{"compound": "(101) face of alpha-cristobalite SiO2 carrying 4.9 hydroxyls per square nanometre as single silanols", "system": "O atom (in C2H7O3Si; bonded to H and Si; accepting an H bond from O, donating an H bond to O) of the adsorbed product of the step O-Si(nPr)(OMe)2* + H2O → O-Si(OH)(OMe)2* + C3H8 (earlier: Si(nPr)(OMe)3 binds at O-H and loses OMe as MeOH), θ = 0.61 nm⁻²", "method": "HSE06 ΔSCF on r2SCAN+rVV10 geometries", "remark": "its lab check passed, but had no case like this; the product may have lower forms", "EB(O 1s) (adsorbate-free surface E_vac = 0, calibrated to one experimental line) [eV]": 538.50, "O 1s core-level shift with respect to the substrate line [eV]": 0.55}